DFT results

With DFT-PBEsol, we obtain for In4Ga3N3As4 (space group R3m) a volume of 20.1 Å³ per atom.